DFT-r2SCAN run on RaMgPH [P3m1], +0.5% biaxial strain in the (0001) plane finished: out-of-plane strain ε⊥ for the (0001) orientation = -0.466 %
PET-MAD-S 1.6 (machine-learned potential) run on PtSnSe4 [No. 74] finished: B0 = 40 GPa
DFT-HSE06 run on YHf2N3 [P-3m1] finished: DOS within ~0.2 eV of EF = 0.211 states/eV per atom
DFT-PBEsol run on ordered Rb0.5K0.5ZnAs [No. 164] finished: mh* (harmonic average over directions) = 0.075 m_e, Voigt–Reuss–Hill shear modulus = 24.64 GPa, Young's modulus (Voigt–Reuss–Hill average) = 60.03 GPa, stiffness matrix element C11 = 104.7 GPa, stiffness matrix element C12 = 31.48 GPa